First-principles data

formula; space group; theory; V/N [Å³ per atom]
rhombohedral YHfP2; R-3m, rhombohedral; DFT-LDA; 19
orthorhombic Sn4SSe2Te; Pmm2, orthorhombic; HSE06 hybrid DFT; 28